First-principles data

- InAl<sub>3</sub>Se<sub>4</sub> in P6<sub>3</sub>mc, hexagonal, at p = 3 GPa: HSE06+D3(BJ) lowest Γ-point phonon frequency excluding acoustic modes (imaginary reported as negative) 19.79 cm-1
- MnRe<sub>3</sub>Ga<sub>4</sub>Si<sub>4</sub> in I4mm, tetragonal, uniaxially strained by +1.5% along [110]: PBEsol lowest Γ-point phonon frequency excluding acoustic modes (imaginary reported as negative) 103.5 cm-1
- BaCaS<sub>2</sub> in R-3m, rhombohedral: PET-MAD-S 1.6 (machine-learned potential) lowest Γ-point phonon frequency excluding acoustic modes (imaginary reported as negative) 108.3 cm-1
- Rb<sub>3</sub>YBr<sub>6</sub> in R-3, rhombohedral: HSE03 lowest Γ-point phonon frequency excluding acoustic modes (imaginary reported as negative) 33.46 cm-1